Calculated properties

Task: estimate the r²SCAN result for vacancy-assisted cadmium migration in tantalum disilicide (TaSi2) (P6222) (replacing silicon, with a silicon-site vacancy as its partner).
Answer: Bader charge on Cd in the most stable configuration -0.11 e, magnetic moment of the cadmium atom in the minimum-energy configuration 0 μB, relaxation volume in the lowest-energy state 7.3 Å3, shortest Cd-Si distance in the lowest-energy state 2.57 Å and shortest Cd-Ta distance in the lowest-energy state 2.74 Å